* Pd3Nb2S8 in P-3m1, trigonal: PBEsol+DMFT maximum long-time d-shell magnetic moment in the paramagnetic phase 0.038 Bohr magnetons, max. d-shell μ_inst 1.647 Bohr magnetons
* ordered GaSbTe2.5Se0.5 in P1, triclinic: PET-OMat-S (machine-learned potential) wavenumber of the lowest-lying optical phonon at the Brillouin zone centre (negative if imaginary) 39.65 1/cm